r2SCAN run on Y4PtSeS2 (P2/m) finished: EFG Vzz (Se) = 3.73 ×10²¹ V/m², quadrupole asymmetry parameter for selenium = 0.52
r2SCAN+rVV10 run on KLaTeS (R3m) finished: me* (∥ ab) = 0.65 m_0, conduction-band effective mass along c = 0.73 m_0